DFT results

crystal	symmetry	system	theory	remark	result
hydroxylated α-Al2O3(0001), with 15.3 bridging OH per nm²	-	Ge atom (bonded to 4 F, and to O of the surface) of intact adsorbed GeF4, coverage 0.73 per nm²	HSE06 ΔSCF on r2SCAN+rVV10 geometries	its lab check passed, but had no case like this; a 3p hole stands in for the 3d one; less sure, as electrons probably drifted into a level that the hole pulls down	E_B(Ge 3d5/2) (adsorbate-free surface E_vac = 0, calibrated to one experimental line) 37.50 eV
TiF4 adsorbed on the Ti-precovered Si-terminated C54-TiSi2(111) surface (17.6 Ti/nm²)	-	1.36 nm² cell	rev-vdW-DF2	the program warned about an electronic state	net Bader charge of the adsorbate -1.89 e; work function change upon adsorption, ΔΦ 0.26 eV; highest harmonic vibrational frequency of the adsorbate 431 1/cm
AlHf	No. 63	aluminum interstitial	RPBE + transition-state theory with r2SCAN vibrations	the same calculation in r2SCAN missed its lab check on diffusion in compounds	log10(D_defect,a / cm² s⁻¹) at 300 °C -4.1
reaction Ti(N(CH3)2)2* → Ti(CH3NCH2)(N(CH3)2)* + H* on Al-terminated Al3Ti(110)	-	-	harmonic transition-state theory on optB88-vdW//rev-vdW-DF2	the same calculation in rev-vdW-DF2 missed its lab check on barriers; the program warned about an electronic state; the barrier may be too low, as DFT didn't follow the whole path	common logarithm of the rate constant of the back reaction in s⁻¹ per site, at 300 °C and unit coverages 10.3
BiPh3 adsorbed on α-cristobalite SiO2(101) with 4.9 single silanols per nm²	-	coverage 0.61 per nm², intact	r2SCAN+rVV10	-	shortest nonbonded distance from Bi of the adsorbed species to O of the substrate surface 3.21 Å; largest change in bismuth-carbon bond length on adsorption 0.019 Å
surface decomposition of Al(CH3)2ClF* to Al(CH3)2Cl* + F* on the Al termination of RuAl(100)	-	-	optB88-vdW//rev-vdW-DF2	the same calculation in rev-vdW-DF2 missed its lab check	transition-state energy relative to the adsorbed reactant 0.59 eV
Sc–O bond cleavage in Sc(OH)F(H2O)-OSc(OH)2(H2O) (a cluster model of Sc2O3) by HF in aqueous solution	-	3 further explicit waters, etchant at 1 mol/L, a path on which the metal first binds the new group	ωB97M-V/SMD//B3LYP-D4	this method missed its lab check; includes the metal's uptake of water; the metal may hold too few waters; forms with a further bridge, which can be much lower, were left out	free energy of the pre-reaction complex with respect to the isolated reactants at 25 °C -76.9 kJ mol⁻¹; free energy of the Sc–F bond-forming transition state TS1 relative to the isolated reactants at 25 °C -40.4 kJ mol⁻¹; Gibbs free energy of the intermediate (bond intact, new non-water ligand on the metal) relative to the separated reactants at 25 °C -104.4 kJ mol⁻¹; G(TS2) − G(separated reactants) for the Sc–O bond-breaking step at 25 °C -60.9 kJ mol⁻¹; product-complex free energy at 25 °C, referenced to the free reactants -91.4 kJ mol⁻¹
gaseous ZnMe(NEt2)	-	name: (diethylamido)(methyl)zinc	binary-encounter-Bethe (BEB) theory on Hartree-Fock orbitals with an ωB97M-V threshold	not checked against measurements	total electron impact ionisation cross-section at 50 eV 17.6 Å²; total electron impact ionisation cross-section at 70 eV 18.8 Å²; total electron impact ionisation cross-section at 100 eV 18.5 Å²; total electron impact ionisation cross-section at 200 eV 15.0 Å²; total electron impact ionisation cross-section at 500 eV 9.13 Å²; total electron impact ionisation cross-section at 1000 eV 5.65 Å²
monoclinic zirconium(IV) oxide	-	niobium incorporated on the zirconium sublattice	HSE06	-	distance between Nb and its nearest neighbor O in the +1 charge state 1.92 Å; Nb off-site displacement, q = +1 0.04 Å; distance between Nb and its nearest neighbor O in the 0 charge state 2.01 Å; Nb off-site displacement, q = 0 0.03 Å; distance between Nb and its nearest neighbor O in the -1 charge state 2.11 Å; Nb off-site displacement, q = -1 0.06 Å
amorphous oxide with a metal composition of In:Ga:Zn = 3:1:2	-	O atom (bonded to 2 In and 1 Ga; to 1 In, 1 Ga and 1 Zn without the defect; 3.98 Å from the defect) at an O vacancy holding one H (charge -1; as H on metal; the missing O was bonded to 1 In, 1 Ga and 2 Zn; nearest metals Zn at 1.9 Å, Ga at 1.9 Å, Zn at 2.4 Å, In at 3.2 Å and Ga at 3.4 Å)	r2SCAN	such values missed their lab check; a learned potential made the glass; it may ionize in a larger cell; metals trap two of the electrons, and in HSE06 such forms are almost never as stable as charge +1	¹⁷O quadrupolar coupling constant C_Q 4.93 MHz; quadrupolar asymmetry 0.10
Mn5Si3-type Si3Zr5	-	r2SCAN structure	HSE06 + Boltzmann transport with a constant mean free path	the same calculation in r2SCAN missed its lab check; a component's sign depends on the scattering that is assumed	normal Hall coefficient at 295 K (low field along a, negative for n-type conduction) 0.530 ×10⁻¹⁰ m³/C; ordinary Hall resistivity per unit field ρ_H/B at 295 K for weak B along c (negative for electron-like conduction) 11.4 ×10⁻¹⁰ m³/C; direction-averaged ordinary low-field Hall coefficient R_H at 295 K (negative for electrons) 4.17 ×10⁻¹⁰ m³/C
hexafluoroacetylacetone (enol) adsorbed on Si0.5Ge0.5(100), with OH on each dimer's Si and H on its Ge, on alternate sides of the row	-	coverage 0.82 per nm², reacted: 1 of its O on 1 Si, 1 of its C on 1 Ge, inserted into a surface bond, and in the surface 1 Ge-Si bond opened	r2SCAN+rVV10	not checked against measurements; one random arrangement of the alloy; other products may be lower	reactive chemisorption energy, gas-phase reference (negative = exothermic) -1.45 eV